Computed values

gaseous AlH2(NiPr2) (name: (diisopropylamido)dihydridoaluminium) was studied in B2GP-PLYP-D3(BJ)//ωB97X-D3(BJ), where its ionisation energy (vertical) equals 8.12 eV.

Within PBE0-D3(BJ)//ωB97X-D3(BJ), gaseous Rh(OAc)2 (name: bis(acetato)rhodium) (remark: not checked against measurements) is found to have an ionisation energy (vertical) of 8.64 eV, a vertical electron affinity of 1.41 eV, an adiabatic electron affinity of 1.51 eV and a negative-ion vertical detachment energy of 1.67 eV.

Within PBE0-D3(BJ)//ωB97X-D3(BJ), gaseous RhCp(C2Me2) (name: (2-butyne)(cyclopentadienyl)rhodium) (remark: not checked against measurements) is found to have an ionisation energy (vertical) of 7.49 eV, an adiabatic ionization energy of 6.86 eV, a vertical electron affinity of 0.26 eV, an adiabatic electron affinity of 0.60 eV and a negative-ion vertical detachment energy of 0.88 eV.

gaseous GaMe2(StBu) (name: (tert-butanethiolato)dimethylgallium) was studied in ωB97M-V//ωB97X-D3(BJ) (remark: not checked against measurements), where its ionisation energy (vertical) equals 8.64 eV, its adiabatic ionization energy equals 8.10 eV, its adiabatic electron affinity equals 0.16 eV and its negative-ion vertical detachment energy equals 1.22 eV.